Calculations on the H-transfer step from adsorbed CH₂NC(CH₃)NC to the Ru(0001) surface, CH₂NC(CH₃)NC* → CHNC(CH₃)NC* + H* with optB88-vdW//rev-vdW-DF2 (remark: the same calculation in rev-vdW-DF2 missed its lab check) yield an activation barrier from the adsorbed reactant of 0.36 eV.